[PBEsol ΔSCF on r2SCAN+rVV10 geometries] OH-terminated m-HfO2(-111) (terminal OH: 2.3 nm⁻², bridging OH: 2.3 nm⁻²) (remark: its lab check passed, but had no case like this; its calibration, in a metal, may not carry over): core-level Hf 4f7/2 binding energy (interior line, about 5 Å deep, from the vacuum level, calibrated to one measured line) = 20.97 eV
[HSE06 ΔSCF on r2SCAN+rVV10 geometries] α-cristobalite SiO2(101) surface with 4.9 single silanol groups per nm², Hf atom (in HfI3; bonded to 3 I, and to 2 O of the surface) of the adsorbed product of the step O-H* + HfI4 → O-HfI3* + HI, adsorbate coverage of 0.61 per nm² (remark: its lab check passed, but had no case like this; its calibration, in a metal, may not carry over; the product may have lower forms; less sure for a transition metal in a compound): core-level Hf 4f7/2 binding energy (from the vacuum level of the adsorbate-free surface, calibrated to one measured line) = 22.90 eV
[r2SCAN ΔSCF on r2SCAN+rVV10 geometries] bare β-Si3N4(10-10), Hf atom (in Cl2Hf; bonded to 2 Cl, and to 3 N of the surface) of reacted HfCl4 (split into Cl2Hf (on N and Si) and 2 × Cl (on Si)), coverage 0.76 per nm² (remark: its lab check passed, but had no case like this; its calibration, in a metal, may not carry over; other products may be lower; less sure, as electrons probably drifted into a level that the hole pulls down; less sure for a transition metal in a compound): core-level Hf 4f7/2 binding energy (from the vacuum level of the adsorbate-free surface, calibrated to one measured line) = 22.92 eV
[PBEsol ΔSCF on r2SCAN+rVV10 geometries] Si(100)-(2×1), with one OH and one H on each dimer, and every OH on the same side of the row, Hf atom (bonded to 4 I, and to O of the surface) of intact adsorbed HfI4, coverage 0.85 per nm² (remark: its lab check passed, but had no case like this; its calibration, in a metal, may not carry over; less sure, as electrons probably drifted into a level that the hole pulls down; less sure for a transition metal in a compound): core-level Hf 4f7/2 binding energy (from the vacuum level of the adsorbate-free surface, calibrated to one measured line) = 21.19 eV
[PBEsol ΔSCF on r2SCAN+rVV10 geometries] bare Ir(111), Hf atom (bonded to 4 I, and to 4 Ir of the surface) of intact adsorbed HfI4, coverage 0.98 per nm² (remark: its lab check passed, but had no case like this; partly dissociated, with a bond stretched by over 18%; its calibration, in a metal, may not carry over; at best metastable, as a reacted form is lower; less sure for a transition metal in a compound): core-level Hf 4f7/2 binding energy (from the Fermi level, calibrated to one measured line) = 15.31 eV
[RPBE ΔSCF on r2SCAN+rVV10 geometries] clean TiN(100), Hf atom (bonded to 4 Cl, and to N of the surface) of intact adsorbed HfCl4, adsorbate coverage of 0.86 per nm² (remark: its lab check passed, but had no case like this; its calibration, in a metal, may not carry over; less sure for a transition metal in a compound): core-level Hf 4f7/2 binding energy (from the Fermi level, calibrated to one measured line) = 15.83 eV
[PBEsol ΔSCF on r2SCAN+rVV10 geometries] 4H-SiC(0001), with one OH on each top Si atom, Hf atom (bonded to 4 I, and to 3 O of the surface) of intact adsorbed HfI4, coverage 1.02 per nm² (remark: its lab check passed, but had no case like this; an idealized termination; its calibration, in a metal, may not carry over; less sure for a transition metal in a compound): core-level Hf 4f7/2 binding energy (from the vacuum level of the adsorbate-free surface, calibrated to one measured line) = 21.33 eV